Calculated properties

SevenNet-0 (machine-learned potential) run on MgHf3Ir2NiIn2 in Amm2 (remark: doubtful: it relaxed to a cell whose proportions differ from the given one's by over 8%) finished: E_f = -0.56 eV per atom
mBEEF run on Bi2 Mo2 O7 in Fd-3m finished: largest on-site spin moment = 1.815 μ_B
r²SCAN run on Cd1 Cu2 Se1 Sn1 Te3 in Ama2 finished: mean atomic volume = 28.8 Å3/atom
HSE run on Bi1 Cl6 Mg1 Rb1 in P312, at 3 GPa finished: relative volume change = -14.44 %